DFT results

r2SCAN ΔSCF on r2SCAN+rVV10 geometries run on bare amorphous InGaZnO4, surface Zn atom (bonded to 3 O, and to Cl of the adsorbate; 1.6 Å below the adsorbate-free surface's top heavy atom; one of 2 alike) beside reacted MoO2Cl2 (split into ClMoO2 (on Ga and O) and Cl (on Zn)), coverage 0.86 per nm² (remark: its lab check passed, but had no case like this; one small patch, and a learned potential made the glass; its calibration, in a metal, may not carry over; other products may be lower) finished: Zn 2p3/2 BE (vs. E_vac of the adsorbate-free surface, one-point calibration to experiment) = 1027.38 eV
HSE06 ΔSCF on r2SCAN+rVV10 geometries run on hydroxyl-terminated wurtzite ZnO(0001) with bridging OH at a surface density of 5.6 nm⁻², surface Zn atom (bonded to 4 O; 1.3 Å below the adsorbate-free surface's top heavy atom; one of 2 alike) beside reacted HF (split into F (on Zn) and H (on O)), coverage 0.92 per nm² (remark: its lab check passed, but had no case like this; the slab has an unscreened polarization field; the slab's own field lowers the top's lines by roughly 0.2 eV against the substrate's; its calibration, in a metal, may not carry over; other products may be lower) finished: Zn 2p3/2 BE (vs. E_vac of the adsorbate-free surface, one-point calibration to experiment) = 1024.80 eV
RPBE ΔSCF on r2SCAN+rVV10 geometries run on (110) surface of molybdenum with a 2×1 superstructure of oxygen in threefold hollows at half-monolayer coverage, Zn atom (in C2H5Zn; bonded to C, and to 3 Mo of the surface) of reacted ZnEt2 (split into C2H5Zn (on Mo) and C2H5 (on Mo)), coverage 0.89 per nm² (remark: its lab check passed, but had no case like this; its calibration, in a metal, may not carry over; other products may be lower) finished: Fermi-referenced Zn 2p3/2 XPS binding energy calibrated to a single measured peak = 1021.39 eV
PBEsol ΔSCF on HSE06 geometries run on a-Al2O3-coated a-In3GaZn2O8, mean line of the regular Zn atoms inside the amorphous In3GaZn2O8 in a stack (remark: one small model of the interface) finished: E_B(Zn 2p3/2) with respect to the VBM of a-In3GaZn2O8, calibrated with a single experimental peak = 1019.92 eV
PBEsol ΔSCF on r2SCAN+rVV10 geometries run on α-cristobalite SiO2(101) with 4.9 single silanols per nm², Zn atom (in Cl3HfOZn; bonded to O, and to O of the surface) of the adsorbed product of the step Zn-O-H* + HfCl4 → Zn-O-HfCl3* + HCl (earlier: ZnMe2 binds at O-H and loses Me as CH4, then H2O replaces the grafted group's Me with OH, releasing CH4), coverage 0.61 per nm² (remark: its lab check passed, but had no case like this; its calibration, in a metal, may not carry over; the product may have lower forms) finished: Zn 2p3/2 BE (vs. E_vac of the adsorbate-free surface, one-point calibration to experiment) = 1028.12 eV
r2SCAN ΔSCF on r2SCAN+rVV10 geometries run on clean (111) surface of iridium, Zn atom (in C2H5Zn; bonded to C, and to 3 Ir of the surface) of reacted ZnEt2 (split into C2H5Zn (on Ir) and C2H5 (on Ir)), coverage 0.98 per nm² (remark: its lab check passed, but had no case like this; its calibration, in a metal, may not carry over; other products may be lower) finished: Fermi-referenced Zn 2p3/2 XPS binding energy calibrated to a single measured peak = 1020.73 eV
HSE06 ΔSCF run on amorphous-Al2O3/ZnO(11-20) stack, mean line of the regular Zn atoms inside the ZnO in a stack (remark: one small model of the interface) finished: zinc 2p3/2 core-electron binding energy (ref. ZnO VBM, single-line experimental calibration) = 1019.08 eV
r2SCAN ΔSCF on r2SCAN+rVV10 geometries run on bare (0001) surface of α-Al2O3, Zn atom (in C2H5Zn; bonded to C, and to 3 O of the surface) of reacted ZnEt2 (split into C2H5Zn (on O) and C2H5 (on Al)), coverage 0.73 per nm² (remark: its lab check passed, but had no case like this; its calibration, in a metal, may not carry over; other products may be lower) finished: Zn 2p3/2 BE (vs. E_vac of the adsorbate-free surface, one-point calibration to experiment) = 1026.68 eV
HSE06 ΔSCF on r2SCAN+rVV10 geometries run on β-Si3N4(0001) surface with 6.0 NH2 and 6.0 NH groups per nm², Zn atom (bonded to 2 C, and to N of the surface) of intact adsorbed ZnEt2, coverage 0.67 per nm² (remark: its lab check passed, but had no case like this; its calibration, in a metal, may not carry over) finished: Zn 2p3/2 BE (vs. E_vac of the adsorbate-free surface, one-point calibration to experiment) = 1025.38 eV
HSE06 ΔSCF on r2SCAN+rVV10 geometries run on clean monoclinic HfO2(-111) slab, Zn atom (bonded to 2 C, and to 2 O of the surface) of intact adsorbed ZnEt2, coverage 0.76 per nm² (remark: its lab check passed, but had no case like this; its calibration, in a metal, may not carry over) finished: Zn 2p3/2 BE (vs. E_vac of the adsorbate-free surface, one-point calibration to experiment) = 1026.39 eV